| Crystal | Space group | Theory | Remark | Result |
|---|---|---|---|---|
| ZrTiBr3Cl3 | P31m | PBE | doubtful: it includes the strain energy of another functional's geometry | heat of formation -1.59 eV per atom |
| ordered InP0.5As0.5 | I-42d | PET-MAD-S 1.6 (machine-learned potential) | - | elastic modulus C44 36.58 GPa; Poisson's ratio (Hill) 0.306; Vickers hardness predicted by an empirical model 4.061 GPa; longitudinal acoustic velocity (polycrystalline average) 4.319 km s⁻¹; transverse sound velocity v_t of the polycrystalline aggregate 2.284 km s⁻¹; Debye temperature from elastic constants 253.3 K |